FrZnAs (P-6m2) | r2SCAN+SOC | volume: 31.7 Å³/atom
Au2In2Bi (No. 164) | GGA-PBEsol | volume: 24.5 Å³/atom
NbAsP (No. 8) | r²SCAN | volume: 17.1 Å³/atom
Ag2PbS3 (Cmc21) | GGA-PBEsol | volume: 24.5 Å³/atom